Computed values

1. boron diffusing along a symmetric Σ3 (111)[1$\bar{1}$0] tilt boundary in FCC rhodium: r²SCAN (remark: this method missed its lab check) B interstitial migration barrier along [1$\bar{1}$0] 1.66 eV, B interstitial migration barrier along [11$\bar{2}$] 1.66 eV